- LiScF4 (R-3m, No. 166), applied [0001]–[1-100] shear of +4.5%: PBE calculated smallest direct gap 5.898 eV
- MnCu4Ni3O8 (R-3m, No. 166): PBE+U lattice constant a 6.033 Å, lattice constant c 14.81 Å
- vacancy-ordered double perovskite Cs2SnBr6: HSEsol calculated band gap 2.3 eV
- CaLa2VO6 (R-3, No. 148): PBE+U lattice constant a 5.893 Å, lattice constant c 13.67 Å
- MnSnN2 (C2/m, No. 12): MACE-MPA-0 (machine-learned potential) bulk modulus 123 GPa
- ScSbSeSTe, 2D sheet, under an in-plane biaxial strain of +1%: PBE mean distance to the nearest neighbour 2.716 Å, height between the outermost atoms 6.770 Å, shortest distance from Se to its first shell of neighbours 2.655 Å, longest distance from Se to its first shell of neighbours 2.830 Å
- IrCo2NiAl4 (Pmmm, No. 47), biaxially strained by -2.25% in the (001) plane: PBEsol volume 12 Å³/atom
- wurtzite GeC (P63mc): PBE volume 12 Å³/atom